Computed values

ordered Sn$_{1.5}$Ge$_{1.5}$Cl$_8$ (P1, no. 1)
functional: rVV10
remark: doubtful
mean electron mass: 3.39 electron masses

Y$_2$NOCl (P3m1, no. 156)
functional: PBEsol
density: 4.702 g/cm³
mean distance to the nearest neighbour: 2.363 Å
lattice constant a: 3.800 Å
lattice constant c: 6.871 Å
mean distance from the Y site to its 4 nearest neighbours: 2.234 Å

Ca$_3$Ag$_2$Sn (P4/mmm, no. 123)
functional: r2SCAN
density of states within about 0.2 eV of the Fermi level: 0.503 states/eV per atom

Mo$_5$Ag$_2$ (C2/m, no. 12), constrained to the Mo$_5$Cu$_2$ lattice
functional: r2SCAN
calculated band gap: 0.00 eV